DFT results

compound	system	method	remark	result
cubic Y2O3	O self-interstitial neighboring a substitutional Si impurity at the Y site, charge +1, on the Y site with 6 O at 2.25 to 2.33 Å, atom: Y with 7 O at 2.23 to 2.62 Å, 2.6 Å from the defect	r²SCAN ΔSCF	such values missed their lab check, which had only other elements	Y 3d core-level shift relative to the same site in the perfect crystal 0.38 eV; Y 3d core-level binding energy shift relative to the average over Y sites in the perfect crystal 0.35 eV; initial-state component of the yttrium 3d XPS chemical shift, referenced to the same crystallographic site in the defect-free host 0.38 eV; final-state contribution to the Y 3d core-level shift relative to the same site in the perfect crystal 0.00 eV
amorphous Y2O3 on amorphous SiO2	Y atom (bonded to 8 O at 2.11 to 2.94 Å; 0.5 Å into the amorphous Y2O3 from the interface) in a stack	HSE06 ΔSCF	atoms' shifts narrowly missed their lab check; one small model of the interface	Y 3d XPS peak shift towards higher binding energy from the average position inside the amorphous Y2O3 0.72 eV